DFT results

α-dimagnesium tricarbide(100), 15.8 Å thick | r²SCAN+D4 | VBM depth below vacuum 4.9 eV
BeZn3SeTe3 [Cm], (010) surface, 8.3 Å film | HISS | VBM depth below vacuum 6.2 eV
BaAg2HfSe4 [I222], (001) surface, 12.8 Å film | TASK | VBM depth below vacuum 5.1 eV
AgInTe3Zn(010) [Cm, No. 8], 8.9 Å thick | DFT-PBEsol | VBM depth below vacuum 5.1 eV
F6Mg2Pb(10-11) [P-31m, No. 162], 10.3 Å thick | HSEsol | VBM depth below vacuum 8.5 eV
InLiMgO3(010) [Imm2, No. 44], 10.7 Å thick | MGGAC | VBM depth below vacuum 5.8 eV
thallium(I) astatide(001) [Fm-3m, No. 225], 14.0 Å thick | PBEsol+SOC | VBM depth below vacuum 4.6 eV
I2Mg2Se, Se-site S in a sheet, site fraction 1/7 | vdW-DF2 | VBM depth below vacuum 6.4 eV
Al2CaTe4, (100)-oriented film, roughly 12 angstroms thick, using the ordered phase's crystallographic axes, outermost tellurium atoms replaced by selenium | HSE12 | VBM depth below vacuum 6.3 eV
CdS2Te2Zn3(11-20) [P3m1, No. 156], 10.3 Å thick | DFT-PBEsol | VBM depth below vacuum 5.3 eV
diindium trioxide(001) [C2/m, No. 12], 6.6 Å thick | DFT (r2SCAN) | VBM depth below vacuum 6.9 eV [measured: In2O3 (Ia-3): ionisation energy 8.15 eV]
MgO5TiZr(100) [C2/m, No. 12], 10.0 Å thick | rMS-RPBEl | VBM depth below vacuum 7.1 eV
zinc carbodiimide(110) [I-42d, No. 122], 9.3 Å thick | DFT (r2SCAN) | VBM depth below vacuum 6.3 eV
arsenic dioxide [Pnma, No. 62], freestanding sheet, 1-layer slab | r²SCAN+D3(BJ) | VBM depth below vacuum 9.0 eV
Cl5Cs2IrO(001) [Cmcm, No. 63], 8.6 Å thick | DFT-PBEsol | VBM depth below vacuum 6.1 eV
calcium dioxide(100) [Pna21, No. 33], 10.5 Å thick | DFT-PBEsol | VBM depth below vacuum 4.2 eV